Simulation summary

Task: estimate the MGGAC result for Li3CeSb2 (P-3m1).
Answer: threshold energy for strong absorption (10 per micrometer) 1.532 eV, spectral reflectance at 589 nm 37.83 %, real part of the complex refractive index at 589 nm 3.731, 589 nm extinction coefficient 1.273, real part of the complex refractive index at 193 nm 1.892 and 193 nm extinction coefficient 2.358

Task: estimate the PET-OMAD-S (machine-learned potential) result for HgInAsSe (R3m).
Answer: ΔH_f -0.2 eV per atom

Task: estimate the DFT-HSE06 result for CuAu2AgIn2 (R3m).
Answer: calculated E_gap 0.0 eV

Task: estimate the PET-OMAD-S (machine-learned potential) result for Ru3GaGe2 (P6/mmm) (P6/mmm order with 30% unlike pairs).
Answer: V/N 16 Å³/atom